Calculated properties

PtTa (P4/nmm, no. 129) by LDA → formation energy -0.62 eV per atom
In4P2AsSb (P3m1, no. 156), -3% (0001) biaxial strain, out-of-plane dimension fixed by r²SCAN → mean distance to the nearest neighbour 2.574 Å, shortest distance from Sb to its first shell of neighbours 2.702 Å, longest distance from Sb to its first shell of neighbours 2.786 Å
GaBa2K2BO6 (Cm, no. 8) by HSE06 → calculated band gap 4.01 eV
GaB3N2P2 (Imm2) by vdW-DF-cx → electron effective mass 0.58 electron masses
GaAgHf4 (I422, no. 97) by r²SCAN → volume 20.1 Å³ per atom
Sn8Cu2CoIn (I4/mmm, no. 139) by optB86b-vdW → calculated band gap 0.00 eV
Ti3MoSi2 (Fmm2) by r²SCAN → density of states within about 0.2 eV of the Fermi level 0.729 states/eV per atom, Drude plasma energy (mean over directions) 3.442 eV, resistivity times mean free path, ρλ (mean over directions) 13.46 10⁻¹⁶ Ω m²
Sc2TiZnN (P4/mmm) by N12 → density of states within about 0.2 eV of the Fermi level 0.504 states/eV per atom
CrBa2O4 (I4/mmm, no. 139) by LDA+U → magnetic moment 0.29 μB per atom
AlIn2Sc (P4/mmm, no. 123), same cell size and shape as YIn2Al by SCAN → density of states within about 0.2 eV of the Fermi level 0.475 states/eV per atom
ferroelectric orthorhombic hafnium oxide, ε_biax = -2% in the (001) plane by LDA → calculated band gap 4.34 eV; vs measured: unstrained HfO2 (monoclinic, P21/c): band gap = 5.7 eV
ZnN2F2 (C2/m, no. 12) by rVV10 (remark: without LO-TO splitting) → highest zone-center phonon 2323 cm⁻¹
NiZrGe (P4/nmm, no. 129) by PET-OMat-S (machine-learned potential) (remark: without LO-TO splitting) → highest zone-center phonon 256 cm⁻¹
Zr2TiAg3Zn3In3 (Cmm2) by r²SCAN → longitudinal speed of sound in a polycrystal 4.313 km/s, transverse speed of sound in a polycrystal 2.212 km/s, elastic Debye temperature 279.7 K
Cu2SrO3 (Pmmn, no. 59), -1.5% strain along the [001] axis, no transverse cell relaxation by GGA-PBEsol (remark: without LO-TO splitting) → highest zone-center phonon 620 cm⁻¹
ordered AlP0.75As0.25 (Pmm2, no. 25) by r²SCAN → calculated smallest direct gap 1.804 eV
VCs3O2S2 (Imm2, no. 44) by r²SCAN (remark: doubtful: it relaxed to a cell whose proportions differ from the given one's by over 8%) → hole mass (harmonic mean over directions) 1.969 m_e
Pb2K4S2TeSe (Pm, no. 6) by GGA-PBEsol → static dielectric constant 10.1
PdNbSi (Pnma, no. 62) by PET-OMAD-S (machine-learned potential) → shear modulus (Hill average) 80.27 GPa, Young's modulus (Hill average) 211.3 GPa, Poisson's ratio (Hill average) 0.316, longitudinal speed of sound in a polycrystal 5.924 km/s, transverse speed of sound in a polycrystal 3.071 km/s, elastic Debye temperature 416.9 K
CsNbO3 (R3m) by vdW-DF2 → lowest optical phonon at the zone centre (negative if imaginary) 141.8 cm⁻¹
InNbO4 (Pnc2), +1.2% biaxial strain in the (001) plane by r2SCAN+D3(BJ) → static dielectric constant 20.2
Ga2Y4N (I4/mmm, no. 139) by LDA → density of states within about 0.2 eV of the Fermi level 0.473 states/eV per atom
FrTl2TaO4 (I-42m) by GGA-PBEsol → volume 22.3 Å³ per atom
In2Zn2LuY3 (I4mm, no. 107) by rVV10 (remark: doubtful: it includes the strain energy of another functional's geometry) → formation energy -0.42 eV per atom